First-principles data

DFT (r2SCAN) gives a Zn atom (bonded to 3 O and 1 H; to 4 O without the defect; 1.76 Å from the defect) at an O vacancy holding one H (charge +1; as H on metal; the missing O was bonded to 1 In and 3 Zn; nearest metals Zn at 1.9 Å, Zn at 1.9 Å, Zn at 2.3 Å, In at 2.4 Å and Ga at 3.6 Å) in amorphous InGaZnO4 quenched at 270 K/ps (remark: such values missed their lab check; a learned potential made the glass) a nuclear quadrupole coupling constant C_Q of ⁶⁷Zn of 19.6 MHz and a η (EFG) of 0.19.